Simulation summary

melt-quenched amorphous InGaZnO4 (quench rate 270 K/ps), O atom (bonded to 2 In, 1 Ga and 1 Zn; to 2 In and 1 Ga without the defect; 4.00 Å from the defect) at interstitial H (charge +1; as a hydroxyl; nearest metals Zn at 2.6 Å, Zn at 2.6 Å, Zn at 2.7 Å, In at 2.9 Å and Ga at 3.1 Å) / r2SCAN meta-GGA (remark: such values missed their lab check; a learned potential made the glass) / C_Q(¹⁷O): 2.98 MHz / quadrupolar asymmetry: 0.87